Calculations on Ta(NMe2)5 adsorbed on Ru(0001), with a full layer of H in fcc hollows (molecularly adsorbed at 0.99 per nm²) with r2SCAN+rVV10 (remark: at best metastable, as a reacted form is lower in r2SCAN+rVV10) yield an adsorbate charge state from Bader charge analysis (net charge, electron gain negative) of 0.10 e and an adsorbate-induced work-function shift, Δφ of -0.99 eV.
With HSE06 on r2SCAN geometries, we obtain for InAs (F-43m) with Ge on 6.25% of the As sites (1.1×10²¹ cm⁻³) (periodic array of neutral dopants, at the undoped r2SCAN+rVV10 lattice, no spin-orbit coupling) (remark: not checked against measurements) a ratio of doped to pristine band group velocity at the Fermi level, with supercell folding corrected for of 1.05, a spectral weight of the band crossing EF after unfolding of 76 %, a Ge character of the band at the Fermi surface of 13 % and a host band weight on the substitution site before doping (at the Fermi surface) of 4.6 %.
With ωB97M(2)//PBE0-D3(BJ), we obtain for the gas-phase reaction InMe2(OiPr) + NH3 → InMe2(NH2) + iPrOH (remark: not checked against measurements) a reaction enthalpy at 298 K of 28.0 kJ/mol.
Calculations on an In atom (bonded to 6 O at 2.05 to 2.39 Å) in amorphous mixed oxide of indium, gallium and zinc in the atomic proportions 1:3:2 (sample 7, generated by quenching, no defect introduced) with r2SCAN with semicore states (remark: such values missed their lab check, which had only other elements; a learned potential made the glass) yield a ¹¹⁵In NQCC (C_Q) of 264 MHz.
Calculations on the reaction O-H* + Hf(NMe2)4 → O-Hf(NMe2)3* + HNMe2 (Hf(NMe2)4 = tetrakis(dimethylamido)hafnium) at a full inhibitor layer of CF3COOH (bound by CF3COOH + OH* → C2O2F3* + H2O; 4.2 per nm²), less one molecule per cell, on amorphous HfO₂ film surface with an areal OH density of 6.7/nm² (1.19 nm² slab cell, gas phase at 10 Pa) with transition-state theory on r2SCAN+rVV10 (remark: not checked against measurements; from a constrained structure, not a true saddle; one patch of a glass that a learned potential made; with estimated vibrations) yield an Arrhenius activation energy for reaction from the adsorbed state (250 °C) of 0.43 eV, a log10(A / s⁻¹) for the reaction from the adsorbed state at 250 °C of 9.9, a log10 k_fwd (k_fwd in s⁻¹, adsorbed reactant) at 250 °C of 5.8, a log10 of the reverse rate constant in s⁻¹ at 250 °C of 10.1 and a log10 of the reactive sticking probability at 250 °C of -5.2.
With B2GP-PLYP-D3(BJ)//ωB97X-D3(BJ), we obtain for the gas-phase DEA pathway from NbO(OH)₂ to the fragment anion OH⁻ and its neutral counterpart NbO(OH) (remark: not checked against measurements) a thermochemical onset at 0 K of 3.64 eV.
With r2SCAN+rVV10, we obtain for a gain peak (mostly the Si-H stretch of SiH bonded to two Ge and Si) in the infrared difference spectrum (after less before, reacting groups only, field normal to the surface, 20 cm-1 line width) of the step SiH2Cl2(g) → SiHCl2* + H* (at the two atoms of one dimer (bare Si and bare Si)) on clean Si0.25Ge0.75(001)-2×1 (slab model with a cell area of 2.5 nm²) (remark: the product may have lower forms) a harm. freq. of 2158 cm-1.
With ωB97M(2)//PBE0-D3(BJ), we obtain for the gas-phase reaction Pt(dmp)2 → Pt(dmp) + dmp (dmp: 3-dimethylaminopropyl) (remark: not checked against measurements) a bond strength as the dissociation enthalpy at T = 298 K of 448.1 kJ/mol.
With transition-state theory on r2SCAN+rVV10, we obtain for the reaction Mo(CO)6 → Mo(CO)5* + CO* at a full inhibitor layer of octylphosphonic acid (bound by OctPO3H2 → PC8H18O3* + ½ H2; 5.4 per nm²) on W (110), bare (1.48 nm² slab cell, gas phase at 10 Pa) (remark: not checked against measurements; from a constrained structure, not a true saddle; the final products' energy is unknown; the inhibitors move aside, over an unknown barrier; with estimated vibrations) a log₁₀ of the net reaction rate per surface site (s⁻¹) at 150 °C, side reactions ignored of -102.0, a log₁₀ of the net reaction rate per surface site (s⁻¹) at 250 °C, side reactions ignored of -83.0 and a log₁₀ of the net reaction rate per surface site (s⁻¹) at 350 °C, side reactions ignored of -70.1.
With RPBE//r2SCAN+rVV10, we obtain for the etch step *NbO + *Cl → NbOCl(g) (the Nb is an adatom, and takes Cl from the terrace) on Nb(110) with 4.9×10¹⁴ Cl/cm² on its terrace (in-plane supercell area: 1.23 nm2) (remark: not checked against measurements; its electronic state is in doubt) a reaction energy to the adsorbed products, before desorption of -0.08 eV.
Calculations on the band of the umbrella of GeH3 bonded to Si (one mode per cell) at the reacting site after the step GeH4(g) → GeH3* + H* (at the two atoms of one dimer (bare Si and bare Si)) on clean Si(001)-2×1 (2.4 nm² cell) with DFT-PBEsol (remark: the product may have lower forms) yield a harm. freq. of 741 cm-1.
With DD-r2SCAN, we obtain for a vacancy of Hf in HfSiO4 (space group I41/amd) (in its lowest form at each charge) (remark: not checked against measurements) an Ω_rel at q = 0 of 2.3 Å^3, a rate of change of formation energy with (001) in-plane biaxial tensile strain at charge 0 of 23 meV/% and a dE_f/dε (uniaxial stress ∥ [100], tensile ε > 0, q = 0) of 11 meV/%.